Calculated properties

Crystal	Symmetry	Case	Theory	Remark	Result
Si(100)-(2×1), with one Br on each dimer atom	-	C atom (in C2H6Al; bonded to 3 H and Al; one of 2 alike) of reacted AlMe3 (split into C2H6AlBr (with Br from the slab, with no bond to the surface) and CH3 (on Si)), coverage 0.85 per nm²	HSE06 ΔSCF on r²SCAN+rVV10 geometries	its lab check passed, but had no case like this; other products may be lower	binding energy Eb of the carbon 1s level with respect to the vacuum level of the surface without adsorbates (calibrated to one measured line) 288.71 eV
gaseous AlH2(vinyl)	-	name: dihydrido(vinyl)aluminium	G0W0@ωB97X-D3(BJ)//ωB97X-D3(BJ)	not checked against measurements	electron binding energy of occupied level 8, numbered downward from the highest with degenerate levels taken together 24.2 eV
3-atom Nb cluster on α-SiO2(101) (cristobalite) with a surface F density of 4.9 nm⁻²	-	lowest-energy isomer identified, without surface reaction	rev-vdW-DF2	the same calculation in r2SCAN+rVV10 missed its lab check; a much lower form may have been missed; rests on an intact structure that is metastable against reacting with the surface; the program warned about an electronic state; the flat form isn't level	per-atom atomisation energy of the adsorbed cluster into gas-phase atoms, leaving the clean slab 3.82 eV
amorphous 1:2:1 indium-gallium-zinc oxide	-	O atom (bonded to 3 In and 1 Ga; to 2 In and 1 Ga without the defect; 3.10 Å from the defect) at an O vacancy holding two H (charge +2; as one H on metal and a hydroxyl; the missing O was bonded to 2 In, 1 Ga and 1 Zn; nearest metals Zn at 2.0 Å, In at 2.2 Å, In at 2.3 Å, Ga at 2.5 Å and In at 3.4 Å)	LAK on r²SCAN geometries	such values missed their lab check; a learned potential made the glass; the sign means little, as η is near 1	nuclear quadrupole coupling constant C_Q of ¹⁷O 2.27 MHz
amorphous indium gallium oxide (2:1 In:Ga) with one O replaced by Cl	-	at an O site with original Ga–O bonds of 1.87 and 1.89 Å and In–O bonds of 2.41 and 2.47 Å	DD-PBE0	a learned potential made the glass; not checked against measurements; one site in one model; includes a lasting rearrangement of the glass	reaction energy Er for occupying the vacant O site from ½Cl2 (charge state going from 0 to +1, electron chemical potential at the CBM, negative if downhill) -1.89 eV; reaction energy Er for occupying the vacant O site from ½Cl2 (charge state going from +2 to +1, electron chemical potential at the CBM, negative if downhill) -1.98 eV
β-trisilicon tetranitride	-	complex formed by boron on the silicon site and antisite silicon on the nitrogen sublattice, N site with 3 Si ligands, mean bond length 1.73 Å, net spin moment 1 μB when the charge is -1 and 0 μB when it is -2, metastable geometry at charge -2	HISS	one charge is never the lowest (negative U); the same atoms are lower as another defect; such values missed their lab check	vertical luminescence energy for conduction-band electron capture, initial defect charge -1 0.21 eV; vertical excitation energy from the defect level to the CBM, initial charge state -2 1.70 eV; vertical photoluminescence energy for hole capture at charge -2 4.92 eV; vertical optical transition energy for hole ionization at q = -1 6.41 eV
hydroxylated α-Al2O3(0001) slab bearing 15.3 bridging OH per square nanometer of surface	-	band of the C-O stretch of CO bonded to Ru (the higher in wavenumber of 2 such; one mode per cell) at the reacting site after the step Ru(dmbd)(CO)3 → Ru(dmbd)(CO)2* + CO (dmbd = 2,3-dimethylbutadiene), slab model with a cell area of 1.4 nm²	rev-vdW-DF2	not checked against measurements; the product may have lower forms	IR band intensity per simulation cell (electric field along the surface normal) 4.0 km/mol
initially bare monoclinic WO3(001), after adsorbing 2.8 HBr per nm²	-	reaction HBr(g) → HBr(surface, split or whole), 1.08 nm² cell	HSE06//r²SCAN+rVV10	not checked against measurements	mean energy of reaction for building up this coverage from zero -0.49 eV; mean differential reaction energy over the coverage step from 1.8 per nm² to this coverage -0.53 eV
N vacancy with added O near the interface of Si3N4 on the polar faces of GaN	-	1.4 Å into the GaN from its (0001) gallium-face interface with Si3N4 (interface 1)	TASK	one site in one model; one charge is only metastable; the same calculation in HSE06 missed its lab check	+1/-1 CTL relative to the GaN VBM 3.47 eV
a Si dangling bond (backed by two Si and one Ge) near the interface of HfO2/SiO2 on Si0.75Ge0.25(001) strained to Si	-	0.4 Å into the Si0.75Ge0.25 from interface 1, the upper (001) face of Si0.75Ge0.25 against SiO2, total charge 0, reaction: Si-H + H′2 → Si-H′ + HH′	RPBE + transition-state theory with a kT/h prefactor	one path at one site in one model; more than one step, with one saddle converged; the same calculation in HSE06 missed its lab check	log10(kf/s⁻¹) with zero-point energy correction at 125 °C -19.0; log10(kf/s⁻¹) with zero-point energy correction at 400 °C -5.7; decadic logarithm of the ZPVE-corrected rate constant of the reverse reaction in s⁻¹ at 125 °C -15.3; decadic logarithm of the ZPVE-corrected rate constant of the reverse reaction in s⁻¹ at 400 °C -3.5
ordered ZnSe0.25S0.75	#215	tungsten in an interstitial position, ordered alloy	r²SCAN with HSE06 band edges	a lower state may be missing	q_max (stable charge states) 3 e; lowest charge state that is stable -1 e
Hf single atom on defective free-standing 1H-MoSe2 monolayer with a seven-atom vacancy (1 Mo + its 6 Se neighbours)	-	-	RPBE on r²SCAN+rVV10 geometries	the same calculation in r2SCAN+rVV10 missed its lab check; the empty opening is metastable	adsorption energy at the most stable site, relative to the isolated atom (positive = bound) 8.57 eV; ETS (through-sheet penetration, free atom = 0) -8.13 eV; most favourable site energy, adatom on the perfect sheet taken as zero -7.10 eV; energy at the through-sheet saddle point with respect to an adatom on the defect-free sheet -6.66 eV
the gas-phase dissociation Co(tBu-dad)2⁻ → Co(tBu-dad)⁻ + tBu-dad	-	tBu-dad: 1,4-di-tert-butyl-1,4-diazabutadiene	ωB97M-V//ωB97X-D3(BJ)	not checked against measurements; spin-contaminated; a ground state's spin is unsure	E_diss at 0 K 3.29 eV
terbium-doped Hf0.5Zr0.5O2, monoclinic P21/c polymorph, 6.25% cation-site substitution, 1.56% of O sites vacant as compensation	-	zero stress, one Hf15Zr15Tb2O63 special quasirandom structure (SQS)	DFT-LDA	-	mean static dielectric constant at fixed strain 18.1; smallest eigenvalue of the static εr tensor at zero strain change 15.2; intermediate principal value of the clamped static dielectric tensor 18.7; maximum principal value of the clamped static dielectric tensor (constant strain) 20.4
aminated monoclinic HfO2(001), with 3.8 bridging NH2 and 3.8 bridging OH per nm², after adsorbing 5.7 HF per nm²	-	removal of one surface atom as H2O(g), 1.05 nm² cell	rev-vdW-DF2//r²SCAN+rVV10	not checked against measurements; a rebuilt layer, which a real surface needn't reach; an upper bound; the starting surface has a lower form	minimum removal energy over the sites sampled, any ligands coming from the surface 1.49 eV
germanium	-	complex formed by a substitutional carbon dopant and a substitutional indium dopant, experimental lattice constants, q = -1, C_3v point group	RPBE	-	average C–Ge bond length (3 bonds of the defect C, 64-site supercell, single k-point) 2.056 Å
aluminium nitride	-	complex formed by zirconium on the aluminum site and a nitrogen self-interstitial, charge -1, spin 1/2, about C1 symmetry, nucleus: Zr with 5 N at 2.04 to 2.13 Å, part of the defect, 2.04 Å from the atom with the most spin	HSE06 hybrid DFT	this charge is never the stable one	⁹¹Zr quadrupole coupling constant CQ -48.3 MHz; quadrupolar asymmetry parameter ηQ 0.34; integrated spin magnetization in the atom's Voronoi volume -0.009 electrons; integrated s spin density inside the atomic PAW sphere -0.003 electrons; integrated d spin density inside the atomic PAW sphere -0.004 electrons; f-projected spin magnetization within the atom's PAW sphere 0.001 electrons
amorphous Si40C44H60 (SiC:H, [H] = 42 at.%)	-	reaction Si-H + H2S → Si-SH + H2 of one molecule with one Si-H bond, local environment of one 1.49 Å bond selected for an energetically low transition state: target Si linked to 1 H and 3 C, outgoing H to 1 Si	r²SCAN+rVV10	the glass is a bond-switching model	calculated electronic gap of the cell at k = 0 before the gas molecule enters 2.92 eV; calculated Eg(Γ) of the cell in the reactant complex 2.94 eV; calculated zone-center band gap of the transition-state supercell 2.88 eV; calculated Γ-point band gap of the product supercell 2.95 eV
zinc blende ZnO with Na on 16.7% of the cation sites and Ga on 16.7% of the cation sites	-	stress-free, one quasi-random Zn32Na8Ga8O48 cell	HSE06 on r²SCAN+rVV10 geometries	not checked against measurements	energy difference from the wurtzite phase, E − E_wurtzite 5.3 meV per formula unit
amorphous Ga-Zn oxide (Ga:Zn = 1:1)	-	H atom (of a hydroxyl; nearest O at 0.970 and 2.19 Å; its O has Zn at 1.89 Å (which has 4 O), Zn at 1.98 Å (4 O)) at interstitial H (charge -1; as a hydroxyl; nearest metals Zn at 2.4 Å, Zn at 2.4 Å, Zn at 2.6 Å, Zn at 2.7 Å and Zn at 3.2 Å)	r2SCAN meta-GGA	such values missed their lab check, which had only other elements; a learned potential made the glass; metals trap two of the electrons; includes a lasting rearrangement of the glass	²H QCC (C_Q) 0.286 MHz; ηQ 0.04
O adatom on Si-terminated tetragonal WSi2(112) at an O precoverage of 14.5 nm⁻²	-	periodic surface cell of 1.24 square nanometres	RPBE//rev-vdW-DF2	the same calculation in rev-vdW-DF2 missed its lab check on clean surfaces; the surface itself rearranges; the layer rearranges into a higher form than its reference, and a lower one may exist; the layer has a lower arrangement that the search missed; may include a further rebuilding of the surface	formation energy w.r.t. H2O(g) + H2(g) -0.84 eV; change in adsorption energy relative to the clean surface (positive = weaker binding) -0.29 eV
bixbyite indium sesquioxide	#206	complex formed by gallium on the indium site and titanium on the indium site, charge +1, on the In site with 6 O at 2.13 to 2.23 Å, atom: Ga with 5 O at 1.97 to 2.06 Å, part of the defect	PBEsol ΔSCF on r²SCAN geometries	such values missed their lab check, which had only other elements	Ga 2p BE shift referenced to the gallium-on-indium defect with charge 0 0.51 eV
H-terminated 4H-SiC(0001) (one H per top Si) with 9.2 H per nm² replaced by Br	-	reaction H(surface) + HBr(g) → Br(surface) + H2(g), in-plane supercell area: 0.98 nm2	rev-vdW-DF2//r²SCAN+rVV10	r2SCAN+rVV10 missed its lab check on metals; a rebuilt layer, which a real surface needn't reach; on the hexagonally stacked one of this polytype's two terraces	mean energy of reaction for building up this coverage from zero -0.31 eV; mean differential reaction energy over the coverage step from 6.1 per nm² to this coverage 0.49 eV
interstitial H in the Al2O3/Ge(001) interface region	-	2.2 Å into the amorphous Al2O3 from interface 2, the lower (001) face of Ge against Al2O3, bonded to 1 O at charge +1, bonded to 1 O at charge -1	HSE06 hybrid DFT	one site in one model; the H stays a proton, with its electrons on the stack's own atoms; this method missed its lab check	Hubbard U of the defect level, U_eff, with q = 0 as the middle charge state -0.82 eV
single Al adatom at an A-type step on Al(111) with Sb in every other edge site	-	-	RPBE	the adatom is metastable, as it's lower once it enters or rearranges the surface; the added element's arrangement is assumed	energy change for attachment to the step from the lower terrace, relative to the terrace site -0.408 eV
amorphous gallium zinc oxide (5:1 Ga:Zn) with one O replaced by F	-	relative to half a molecule each of F2 and O2, electron chemical potential at the CBM, O site with original nearest neighbours Ga at 1.84, 1.86 Å and Zn at 2.03 Å	HISS	a learned potential made the glass; not checked against measurements; one site in one model; it settled at another place or with other bonds	E_form, charge state +1 0.57 eV
reaction Al(C2H5)Cl* → AlCl* + C2H5* on Al/Cu-terminated η2-CuAl(001) (axes b < c < a)	-	-	rev-vdW-DF2	-	length of the breaking Al-C bond in the transition state 3.05 Å; magnitude of the TS imaginary frequency with the slab atoms held fixed 29 cm⁻¹; transition-state net Bader charge of the adsorbate -0.88 e; zero-point energy correction to the forward activation energy -0.03 eV
gas-phase reaction TiCl4 + Si(CH3)(OSiH3)3 → Ti(CH3)Cl3 + SiCl(OSiH3)3	-	second reactant: a molecular model of a methyl; surface modeled: a low-k organosilicate	ωB97M-V//ωB97X-D3(BJ)	not checked against measurements	ΔG of reaction at 200 °C and 1 bar 42.9 kJ mol⁻¹; ΔG of reaction at 300 °C and 1 bar 40.6 kJ mol⁻¹; ΔG of reaction at 400 °C and 1 bar 38.3 kJ mol⁻¹
Si–O scission in SiO2 by F⁻(aq) with NH4⁺(aq) (cluster model: Si(OSiH3)(OH)2-OH)	-	with 3 extra water molecules treated explicitly, 1 mol L⁻¹ preassembled etchant, via an associative pathway	B3LYP-D4/C-PCM	this method missed its lab check	free energy difference at 25 °C between the two points that fix the ωB97M-V barrier (upper minus lower) 63.1 kJ mol⁻¹
the gas-phase reaction Ru(EtCp)(dmpd) + Si(NH2)4 → Ru(EtCp)(NH2) + Si(NH2)3(CH(C(CH2)(CH3))2)	-	second reactant: a molecular model of an amino group; surface modeled: silicon nitride; dmpd: 2,4-dimethylpentadienyl	transition-state theory with Eckart tunneling on PBE0-D3(BJ)//ωB97X-D3(BJ)	not checked against measurements; another of the model's groups binds in the highest saddle, which may lie too low	log10 of the bimolecular rate constant in cm³/(molecule·s) at 100 °C (high-pressure limit) -47.7; log10 of the bimolecular rate constant in cm³/(molecule·s) at 200 °C (high-pressure limit) -39.9; log10 of the bimolecular rate constant in cm³/(molecule·s) at 300 °C (high-pressure limit) -35.9; log10 of the bimolecular rate constant in cm³/(molecule·s) at 400 °C (high-pressure limit) -33.0
gas-phase dissociation GeMe3(dmp)⁺ (rearranged) → GeMe3 + dmp⁺ (rearranged)	-	dmp: 3-dimethylaminopropyl	ωB97M-V//ωB97X-D3(BJ)	not checked against measurements	E_diss at 0 K 1.03 eV
atomic Cl adsorbed on Al/Rh-terminated RhAl(110) precovered with 4.9 AlCl per nm²	-	1.01 nm² cell	r²SCAN+rVV10//rev-vdW-DF2	the same calculation in rev-vdW-DF2 missed its lab check on clean surfaces; an adsorbed state may be short-lived	adsorption energy ΔE_ads (exothermic negative) -3.41 eV; change in adsorption energy relative to the clean surface (positive = weaker binding) 0.28 eV